gas-phase reaction Sr(iPr-fmd)2 → Sr(iPr-fmd) + iPr-fmd, iPr-fmd: N,N'-diisopropylformamidinato | PBE0-D3(BJ) | r(Sr-N), leaving ligand, reactant geometry 2.483 Å | total Wiberg-Mayer bond index to the leaving ligand 0.35 | Q_Bader(L), L = leaving ligand, reactant geometry -0.82 e | bond snapping energy (electronic, unrelaxed fragments) 418 kJ mol⁻¹